Calculated properties

orthorhombic NpTeI (Pmmn); r2SCAN+rVV10 shifted to the HSE06 gap; long-wavelength limit of the optical refractive index n∞: 2.52; optical permittivity ε_opt: 6.34; refractive index at 589 nm: 3.01; double refraction at long wavelengths: 0.282; optical birefringence at 589 nm: 0.784; photon energy at which the direct absorption coefficient reaches 1 μm⁻¹: 1.95 eV
tetragonal Zr2Ru5InSi2 (P4/mbm); r2SCAN meta-GGA; intraband plasma frequency: 2.29 eV; RMS Fermi velocity: 3.10 ×10⁵ m/s; bulk resistivity × electron mean free path: 32.3 ×10⁻¹⁶ Ω m²; lowest free-carrier plasma energy: 1.42 eV; maximum plasma frequency: 3.43 eV; electrical resistivity times electron mean free path (ρ·λ) for transport along the best axis: 16.4 ×10⁻¹⁶ Ω m²